Calculated properties

When a vacant O site paired with a Lu atom occupying a Hf lattice site (VO–LuHf) in monoclinic hafnia (charge 0, spin 1/2, on the O site with 3 Hf at a mean 2.08 Å, about C1 symmetry, nucleus: Hf with 6 O at 2.04 to 2.23 Å, 3.44 Å from the atom with the most spin) is calculated with PBEsol on HSE06 geometries (remark: hardly checked against measurements for such a metal; the orbital term is left out, and may be large; the isotropic part lacks core polarization), the Hf-177 isotropic HFCC is 87.8 MHz and the ¹⁷⁷Hf anisotropic hyperfine parameter b (A∥ = a + 2b) is 10.2 MHz.